DD-r2SCAN gives cobalt on the indium site in c-In2O3 (In site surrounded by 6 O atoms averaging 2.18 Å away, m_tot(q = 0) = 4 μB, m_tot(q = -1) = 3 μB) a ΔQ (0/-1) of 1.61 amu^½ Å and a maximum atomic displacement between charge states 0 and -1 of 0.17 Å.

r2SCAN+rVV10 gives the TiN/o-HfO2/TiN stack in short circuit ((001)-oriented Pca2_1 film, Ti-terminated (111) electrodes) (8 cation planes thick, rock-salt TiN strained to fit the film, abrupt single-domain model, polarization counted from cubic fluorite, with 1/2 O added and 1/2 H added for each outermost cation at its top interface, polarized away from the top interface, planes counted from the interface that the polarization points away from) (remark: not checked against measurements) a local density of states at the Fermi energy in cation plane 7 of 0.018 per eV per cation and a local density of states at the Fermi energy in cation plane 8 of 0.28 per eV per cation.

HSE06 on r2SCAN geometries predicts that Ge-site Sb impurity at the 90-degree Shockley partial dislocation in Ge (space group Fd-3m) (Burgers vector 1/6⟨112⟩, line along ⟨110⟩, glide plane (111), core structure: glide set, with the single-period reconstruction, one defect per 16.1 Å of line) (remark: the same calculation in r2SCAN missed its lab check in Si; an electronic state is unsure) has a binding energy to the dislocation (positive = attractive) for a mid-gap Fermi level, charge state -1 at the core and +1 in the bulk of 0.33 eV and a defect–dislocation interaction energy at defect charge q = +1, with attraction counted as positive of 0.19 eV.

rev-vdW-DF2 gives the decomposition of adsorbed Si(CH3)3(OC(CH3)(CHC(CH3)(O))) to adsorbed Si(CH3)2(OC(CH3)(CHC(CH3)(O))) and adsorbed CH3 on Cu(111) a Si-C bond length in the transition state (breaking bond) of 2.54 Å, a ν‡ (magnitude of the imaginary frequency, fixed slab) of 162 cm⁻¹, a transition-state net Bader charge of the adsorbate of -0.02 e and a ZPE correction to the forward barrier of -0.07 eV.

r2SCAN+rVV10 with HSE06 band edges gives the chromium interstitial in ordered Mg0.75Cd0.25Te (space group P-43m) (atomically ordered alloy) (remark: a lower state may be missing; a further charge may be stable) a highest thermodynamically stable charge state of 2 e and a lower end of the stable charge-state range of 0.00 e.

PBEsol ΔSCF on r2SCAN+rVV10 geometries predicts that a C atom (in CH3AlCl; bonded to 3 H and Al) of the adsorbed product of the step O-H* + AlMe2Cl → O-AlMeCl* + CH4 on hydroxyl-covered hexagonal La2O3(0001) bearing 10.0 OH groups per square nanometer (adsorbed at an areal density of 0.83/nm²) (remark: not checked against measurements; one of several forms of this termination; the surface is metastable, as it has a lower form; the product may have lower forms; a little less sure, as it converged slowly) has a ΔEB(C 1s) relative to gaseous Me2AlCl (reference C bound to 3 H and Al) of -2.37 eV.

DD-PBE0 on HSE06 geometries predicts that calcium on the aluminum site in sapphire (Al2O3) (charge 0, spin 1/2, about C1 symmetry, nucleus: Al with 6 O at 1.85 to 1.97 Å, 2.85 Å from the atom with the most spin) has a quadrupole coupling constant CQ(²⁷Al) of 1.15 MHz and a ∫(ρ↑ − ρ↓) dV over the atom's Voronoi cell of -0.004 electrons.

rev-vdW-DF2 predicts that the reaction CH2CHCHO* → CH2CHCO* + H* on Ni(111) has a C-H bond length in the transition state (breaking bond) of 1.66 Å, a ν‡ (magnitude of the imaginary frequency, fixed slab) of 751 cm⁻¹, a transition-state net Bader charge of the adsorbate of -0.71 e and a ZPE correction to the forward barrier of -0.20 eV.

B3LYP-D4/C-PCM gives the first transition state in the aqueous oxidation of the Si-Si bond of Si(OH)3-Si(SiH3)(GeH3)2 (a cluster model of SiGe) by peracetic acid (3 further explicit waters, etchant at 1 mol/L, multistep oxidation; at this point: Si-O forms and H transfer) a Si(central)–Si(leaving) bond length of 2.341 Å, an imag. freq. (abs. value) of 494 cm⁻¹, an incipient Si–O bond length of 2.185 Å and an angle between the forming bond and the leaving-group bond of 85 °.

r2SCAN+rVV10 gives the band of the umbrella of CH3 bonded to C (mixed with the antisymmetric deformation of CH3 bonded to C; the higher in wavenumber of 2 such; one mode per cell) at the reacting site before the step Et* → CH2=CH2* + H* (earlier: Et is adsorbed alone) on clean Mo(110) (cell area 1.1 nm²) an assigned motion's contribution to the vibrational band of 47 %.

transition-state theory on HSE06//r2SCAN+rVV10 with r2SCAN+rVV10's prefactor gives an individual Y atom on an uncovered AlN(10-10) substrate (remark: the same calculation in r2SCAN+rVV10 missed its lab check on barriers) a rate constant k_hop(25 °C) per path, easiest direction of 26 s⁻¹, a rate constant k_hop(100 °C) per path, easiest direction of 4900 s⁻¹, a rate constant k_hop(250 °C) per path, easiest direction of 2e+06 s⁻¹ and a rate constant k_hop(400 °C) per path, easiest direction of 5.5e+07 s⁻¹.

r2SCAN+rVV10 predicts that the band of the C-H stretch of CH bonded to two C and Ru (7 modes per cell) at the reacting site after the step RuCp2 → C10H9Ru* + H* (RuCp2 dissociates at a C-H bond of a ring) on bare Ru(0001) (1.0 nm² cell) (remark: such values missed their lab check in r2SCAN+rVV10; the product may have lower forms) has a harmonic wave number of the lowest-energy mode in the band of 3187 cm⁻¹ and an upper end of the band's harmonic frequency range of 3232 cm⁻¹.